First-principles data

[PBEsol] cubic Mn2RuGe (space group F-43m) (remark: doubtful): a-axis lattice constant = 5.819 angstrom, density = 9.557 g/cm³, mean nearest-neighbor separation = 2.520 angstrom, Ge–neighbour distance averaged over the 8 closest atoms = 2.520 angstrom
[PBE] rhombohedral HfZrCN (space group R3m), point defect B_C, substituted fraction x = 1/7: a-axis lattice constant = 3.278 angstrom, c-axis lattice parameter = 16.09 angstrom, mean dopant-site bond length (CN = 6) = 2.332 angstrom, per-atom volume change ΔV/V_0 = 0.824 %